Simulation summary

Task: estimate the HSE06 result for complex of one oxygen vacancy and 2 hydrogen atoms near the a-Al2O3/a-SiO2 interface (0.5 Å from interface 1 on the amorphous SiO2 side) (remark: one site in one model; includes a wider rearrangement of the stack; not checked against measurements).
Answer: dissociation energy into 2 separate interstitial H atoms 4.3 Å into amorphous SiO2 (positive if bound), Fermi level at midgap in amorphous Al2O3 0.71 eV